At the level of a mean-field microkinetic model on rev-vdW-DF2 (worse than guessing on published processes), thermal ALD of NiAl on Al/Ni-terminated NiAl(110) from Ni(acac)2, then Al(CH3)2Cl, then H2 (doses: 10 Pa for 2 s then 100 Pa for 10 s then 100 Pa for 10 s, with 5 s purges, acac: acetylacetonate) (remark: this model missed its lab check; the model has no sink for the precursor's carbon, so any that stays limits growth; saturation is unsure, as dense layers rebuild the surface; no growth of NiAl, with solid Al2O3 favoured; that may be false, as this functional puts deposition too far uphill) shows a net number of Al atoms deposited per unit area per cycle at 300 °C of 0.21 atoms/nm² and a net number of Ni atoms deposited per unit area per cycle at 300 °C of 0.14 atoms/nm².